compound  space group  system  method  remark  result
KBH4(100)  P42/nmc  thickness t = 7.0 Å  HISS  doubtful: it includes the strain energy of another functional's geometry  surface energy 0.23 J/m2
CoMo5Nb6  C2/m  neutral molybdenum monovacancy (site 2 of 3), 24-atom simulation cell  r2SCAN  -  density of electronic states g(E) within roughly 0.4 eV on either side of the Fermi level 0.718 states/eV per atom
AlGa3P3Sb  Pmm2  -  HSE06  -  computed largest energy gap near the Fermi level 1.437 eV; computed electronic gap between occupied and empty levels 1.437 eV
AuSn(110)  Pm-3m  thickness t = 9.9 Å  PET-MAD-S 1.6 (machine-learned potential)  -  surface energy 0.41 J/m2
Ni8Pt2Fe(100)  C2/m  thickness t = 12.3 Å  HSE06  doubtful: the cells may be in different spin or electronic states, so their differences needn't come from the stated change  density of electronic states g(E) within roughly 0.2 eV on either side of the Fermi level 0.234 states/eV per atom; spin polarization around the Fermi energy 1.68 %; largest on-site spin moment 3.426 μB
TiZrB  Cm  -  optB88-vdW  -  V/N 15.0 A^3/atom
fcc Ni(111)  -  thickness t = 18.0 Å  r2SCAN  -  magnetization M 0.73 μB per atom
Cu4Co(0001)  R-3m  thickness t = 10.3 Å  PBEsol+DMFT  -  computed bandgap energy 0.00 eV
Pd2Pt2Ca2P3  I-4m2  neutral calcium-on-platinum antisite, 36-atom simulation cell  HSE06  -  density of electronic states g(E) within roughly 0.4 eV on either side of the Fermi level 0.250 states/eV per atom
ZrAg3NaSeS3  R3m  -  r2SCAN  -  orientationally averaged effective hole mass (harmonic average) 0.738 m_0; isotropic shear modulus μ (Hill approximation) 12.43 GPa; VRH Young's modulus 33.21 GPa; formation energy referenced to the P-43m phases of NaAg3ZrSe4 and NaAg3ZrS4 -1.184 meV atom⁻¹; ν_H 0.336; longitudinal wave velocity of the polycrystalline aggregate 3.395 km s⁻¹
AlAg2AsS4  P1  tin atom occupying an arsenic lattice site, site fraction 1/4  HSE06  -  computed electronic gap between occupied and empty levels 0.558 eV; net spin magnetisation per cell 1 μB; largest on-site spin moment 0.180 μB
Y4Rh3Pd  P4/mmm  Pt substituting for Rh (site 3 of 3), 1 in 12  r2SCAN  -  substitution energy E_sub -0.79 eV
ordered Ge2.5Si1.5C  Imm2  -  r2SCAN  -  formation enthalpy 0.38 eV per atom
CaZrO3  Cmcm  (010) surface, 10.3 Å film  HSE06  -  computed bandgap energy 2.79 eV
Cu2Ag3(110)  I4/mmm  thickness t = 7.9 Å  optPBE-vdW  doubtful: it includes the strain energy of another functional's geometry  surface energy 1.06 J/m2
Pb8Pd7  P2/m  -  LDA  doubtful: it includes the strain energy of another functional's geometry  formation enthalpy -0.19 eV per atom